r²SCAN gives cubic Cu1 Pd7 (Fm-3m, #225) (remark: doubtful) a DOS near EF (about ±0.2 eV) of 1.448 states/eV per atom.

LDA predicts that trigonal F6 Hg1 Li1 Rb1 (P312, #149) has an E_form of -2.06 eV atom⁻¹.

HSE gives Y4Ti4Ga3Ge (I4mm) a DOS near EF (about ±0.4 eV) of 0.599 states/eV per atom, a spin polarization near the Fermi level of -13.06 % and a highest spin magnetic moment among all atomic sites of 0.882 Bohr magnetons.

optPBE-vdW gives cubic Al1 Ir1 Mn1 Ta1 (F-43m, #216) (uniaxially strained by -0.75% along [111]) (remark: without LO-TO splitting) a highest optical phonon frequency at Γ of 308 cm^-1.